DFT results

## Zn4BeS5 (space group I-4m2)
hybrid DFT (HSE06) results
theoretical smallest direct band-gap energy E$_g$,dir: 3.80 eV

## Y$_3$S$_4$ (space group C2/m)
r²SCAN+rVV10 results
net magnetic moment μ: 0.00 μ_B/atom

## AgCu$_4$Zr (space group F$\bar{4}$3m)
DFT (r2SCAN) results
theoretical band gap: 0.00 eV

## WGeAs (space group C2/m)
DFT (r2SCAN) results
density: 10.85 g/cm³
energy relative to competing phases: 37 meV atom⁻¹
E$_{coh}$: 4.92 eV/atom
DOS at E$_F$: 0.18 per eV per atom

## Zn$_2$CdS$_3$ (space group Cc)
DFT (r2SCAN) results
aa component of the lattice thermal conductivity tensor at 300 K (BTE with r2SCAN force constants): 11.11 W/(m·K)
phonon thermal conductivity along b at 300 K from r²SCAN Boltzmann transport calculations: 9.73 W/(m·K)
c-axis lattice thermal conductivity at 300 K from the Boltzmann transport equation with r2SCAN: 10.71 W/(m·K)
mean free path above which phonons carry half of the heat at 300 K (Boltzmann transport, r²SCAN): 230.2 nm
mean κ$_{lat}$ at 300 K with no phonon–isotope scattering (r2SCAN phonon BTE): 10.79 W/(m·K)
Γ$_{4ph}$/Γ$_{total}$ of heat-carrying phonons at 300 K (r2SCAN, BTE): 17.0 %

## Ca2AuN (space group Cmcm), (010) surface
DFT (r2SCAN) results
surface energy γ: 0.64 J m-2

## Cu$_4$Sc$_3$Si$_4$ (011) surface (space group Immm)
DFT (PBEsol) results
electron work function: 4.09 eV

## PdTc$_2$Zr$_3$ (space group P4/mmm)
DFT (r2SCAN) results
ρ$_{ph}$(300 K) along the best-conducting direction (r2SCAN, SOC-corrected where applicable): 8.40 uOhm cm

## InGd$_3$O$_6$ (space group R$\bar{3}$), temperature: 300
Boltzmann equation in the hybrid HSE06 results
mean ratio of phonon linewidth to phonon frequency at 300 K from the Boltzmann equation with HSE06 force constants: 1.86 %
off-diagonal share of the lattice thermal conductivity at 300 K in an HSE06 BTE calculation: 4.73 %

## Al$_2$GaN$_3$ (space group Cm)
Meep, on r²SCAN with the gap of HSE06 results
WGP extinction ratio at 193 nm: 8.1 dB
TM transmittance of the wire-grid polarizer at 193 nm: 52 %

## ordered MgTe$_{0.25}$Se$_{0.75}$ (space group Pmn2$_1$), temperature: 900, bands: hse06, carriers: electrons, doping: 19
perturbation theory (r²SCAN) results
ion-clamped dielectric constant passed to AMSET: 4.5

## Pa$_2$SrO$_6$ (space group P$\bar{3}$m1)
rev-vdW-DF2 results
net magnetic moment μ: 0.00 μ_B/atom

## Ga$_6$AgNa (103) surface (space group P4/mmm)
DFT (r2SCAN) results
surface energy γ: 0.78 J m-2

## W$_2$O$_3$I$_4$ (space group C2/m)
r²SCAN+rVV10 results
density: 6.42 g/cm³
energy relative to competing phases: 41 meV atom⁻¹
E$_{coh}$: 4.56 eV/atom
DOS at E$_F$: 0.34 per eV per atom

## ZnHPO$_4$·H$_2$O (012) surface (space group P1)
r²SCAN+rVV10 results
surface energy γ: 0.54 J m-2

## ordered Zr$_{0.5}$Ti$_{0.5}$As (space group P6$_3$mc)
DFT (r2SCAN) results
ΔH$_f$: -1.19 eV/atom

## Al$_4$CdAs$_4$Se (space group R3m)
HSE06+D3 results
ΔH$_f$: -0.56 eV/atom

## usovite-type V$_2$CuCaBa$_2$F$_{14}$
Boltzmann equation in r²SCAN+U results
proportion of κ$_{lat}$ due to intermode phonon tunnelling at 300 K (Boltzmann transport, r²SCAN+U): 38.80 %
mean phonon Γ/ω (r2SCAN+U, 300 K): 4.5 %

## ordered W$_{0.5}$Mo$_{0.5}$Si$_2$ (space group P4/mmm)
DFT (r2SCAN) results
incompressibility: 227 GPa

## MnNaKO$_2$ (space group C2/m), temperature: 300
Boltzmann equation in r²SCAN+U results
mean fractional linewidth ⟨Γ/ω⟩ at T = 300 K from the r2SCAN+U phonon Boltzmann equation: 2.83 %
proportion of κ$_{lat}$ due to intermode phonon tunnelling at 300 K (Boltzmann transport, r²SCAN+U): 6.79 %

## La4Te7 (space group P-42m)
Boltzmann equation in r²SCAN+rVV10 results
r2SCAN BTE coherent share of κ$_{lat}$ at 300 K: 5.79 %
r2SCAN BTE mode-averaged phonon linewidth normalized by frequency at 300 K: 0.91 %

## InYS$_3$ (space group Pnma)
DFT (r2SCAN) results
rigidity modulus: 37 GPa
E-modulus: 97 GPa

## Sn$_3$BiLiTe$_5$ (space group R3m)
Boltzmann equation in the hybrid HSE06 results
mean fractional phonon linewidth ⟨Γ/ω⟩ at T = 300 K from HSE06: 15.3 %

## scheelite calcium tungsten oxide
hybrid DFT (HSE06) results
BTE-calculated a-axis lattice thermal conductivity κ$_L$ at T = 300 K at the HSE06 level: 2.41 W/(m·K)
BTE-calculated LTC along the b axis at 300 K using HSE06: 2.41 W/(m·K)
HSE06 κ$_{ph}$(300 K) along the crystallographic c axis from the Peierls–Boltzmann equation: 2.30 W/(m·K)
phonon mean free path at 50% cumulative lattice thermal conductivity at 300 K (BTE, HSE06): 7.5 nm
directionally averaged lattice thermal conductivity κ$_L$ of the isotopically pure crystal at 300 K from the HSE06 phonon BTE: 2.38 W/(m·K)
four-phonon scattering rate normalized to the total rate for heat-carrying phonons at 300 K (BTE at the HSE06 level): 5.9 %
measured: thermal conductivity 4.6 W/(m K) (single crystal)

## La2NiSi (space group Pmc21)
r²SCAN+rVV10 results
ΔH$_f$: -0.56 eV/atom

## BWO (151) surface (space group Aea2)
r²SCAN+rVV10 results
surface energy γ: 1.07 J m-2

## Al$_7$Cu$_2$Y$_3$ (10$\bar{1}$0) surface (space group R$\bar{3}$m)
DFT (r2SCAN) results
surface energy γ: 1.42 J m-2

## Sc3CO2 (space group Immm)
DFT (r2SCAN) results
ħω_p (r²SCAN): 4.85 eV
r2SCAN resistivity of a square wire of width 8 nm at 300 K: 23.9 uOhm cm
phonon-limited resistivity at 77 K from the Ziman formula (r2SCAN): 0.40 uOhm cm
Drude momentum relaxation time at T = 300 K calculated with r²SCAN: 16.4 fs
temperature coefficient of resistivity (TCR) due to electron-phonon scattering at 300 K, calculated with r2SCAN: 0.501 % per K
resistivity anisotropy ρ$_{max}$/ρ$_{min}$ (r2SCAN): 1.24

## Au$_2$Pt$_2$Mg$_7$ (space group I4/mmm)
r²SCAN, from the optical spectrum results
Drude plasma energy ħω_p: 6.28 eV

## Ru$_2$CaSi$_2$ (space group I4/mmm)
DFT (r2SCAN) results
rigidity modulus: 74 GPa
E-modulus: 186 GPa

## Sn$_2$CuAs$_3$ (space group Cc)
hybrid DFT (HSE06) results
theoretical band gap: 0.00 eV

## MgSnO3 (space group R3c)
hybrid DFT (HSE06) results
net magnetic moment μ: 0.00 μ_B/atom